Computed values

## MoPd (#51)
r²SCAN results
shear elastic modulus: 101 GPa
elastic modulus: 266 GPa

## Ba₃O₅Ti (#140)
r²SCAN results
shear elastic modulus: 38 GPa
elastic modulus: 98 GPa

## CuGdZn₂ (#63)
r²SCAN+rVV10 results
shear elastic modulus: 34 GPa
elastic modulus: 90 GPa

## CdInSbTe (#31)
r²SCAN results
shear elastic modulus: 18 GPa
elastic modulus: 47 GPa

## ordered In₀.₇₅Al₀.₂₅P (#215)
r²SCAN+rVV10 results
shear elastic modulus: 37 GPa
elastic modulus: 96 GPa

## NaO₆Re₂ (#225)
PBEsol results
shear elastic modulus: 120 GPa
elastic modulus: 311 GPa

## GaMg₂Pt₂ (#164)
r²SCAN results
shear elastic modulus: 39 GPa
elastic modulus: 104 GPa

## Ca₂Co₃O₈ (#12)
PBEsol results
shear elastic modulus: 56 GPa
elastic modulus: 150 GPa

## Li3YPt2 (C2/m)
r²SCAN results
shear elastic modulus: 22 GPa
elastic modulus: 60 GPa

## O₈VZr₄ (#5)
r²SCAN+U+rVV10 results
shear elastic modulus: 60 GPa
elastic modulus: 154 GPa

## LuO₃V (#62)
r²SCAN+U results
shear elastic modulus: 95 GPa
elastic modulus: 248 GPa

## Ba2Ru7O18 (P-1)
r²SCAN+U results
shear elastic modulus: 72 GPa
elastic modulus: 184 GPa

## CuGa₃Sr₄ (#25)
r²SCAN results
shear elastic modulus: 14 GPa
elastic modulus: 38 GPa

## Sc4Sn3 (I-43d)
PBEsol results
shear elastic modulus: 42 GPa
elastic modulus: 106 GPa

## AsPd₃ (#62)
r²SCAN results
shear elastic modulus: 24 GPa
elastic modulus: 68 GPa

## Ba₃O₇Sr₄ (#166)
r²SCAN results
shear elastic modulus: 48 GPa
elastic modulus: 121 GPa

## In₅Y₃ (#63)
r²SCAN+rVV10 results
shear elastic modulus: 29 GPa
elastic modulus: 77 GPa

## CrN₁₆Ti₁₅ (#229)
PBEsol results
shear elastic modulus: 199 GPa
elastic modulus: 488 GPa

## pyrite IrO₂
r²SCAN+rVV10 results
shear elastic modulus: 161 GPa
elastic modulus: 415 GPa

## Bi₆Ca₅Ga₂ (#55)
r²SCAN+rVV10 results
shear elastic modulus: 23 GPa
elastic modulus: 58 GPa

## NbPd6Al (P4/mmm)
r²SCAN results
shear elastic modulus: 63 GPa
elastic modulus: 170 GPa

## Ga3AlSb4 (I-42m)
r²SCAN results
shear elastic modulus: 34 GPa
elastic modulus: 84 GPa

## BCoTa (#59)
r²SCAN results
shear elastic modulus: 182 GPa
elastic modulus: 449 GPa

## Ba₃N (#193)
r²SCAN+rVV10 results
shear elastic modulus: 6 GPa
elastic modulus: 15 GPa